Calculated properties

Hf2VZn (P4/mmm), (110) surface, 6.9 Å film
functional: HSE06
magnetization M: 0.62 Bohr magnetons per atom

monoclinic W2S3Se (Pc), 2D sheet, 1L
functional: LDA
remark: doubtful
electron affinity (EA): 3.50 eV